DFT results

H/Ru(0001) (1 ML, fcc hollow), Br atom (bonded to 3 Ru of the surface) of adsorbed atomic Br, adsorbed at an areal density of 0.99/nm² by r2SCAN ΔSCF on r2SCAN+rVV10 geometries (remark: a bond of the surface opens) => Br 3d5/2 core-level binding energy relative to EF (calibrated against one experimental peak) 68.94 eV